Calculated properties

| Compound | Space group | Case | Theory | Remark | Result |
|---|---|---|---|---|---|
| orthorhombic VPd5 intermetallic | Cmmm, no. 65 | under biaxial strain of -2.4% in the (100) plane, other dimensions fixed | SOGGA | - | density of states within about 0.2 eV of the Fermi energy 0.991 states/eV per atom; largest local magnetic moment (spin contribution) 0.002 μ_B; total energy per atom referenced to zero strain 26.12 meV atom⁻¹; ⟨σ_∥⟩ (tension positive) -13.16 GPa |
| monoclinic AsFCl2 | Cm, no. 8 | - | HSE06+D3(BJ) | doubtful: it relaxed to a cell whose proportions differ from the given one's by over 8% | electron effective mass m* 1.05 m_0 |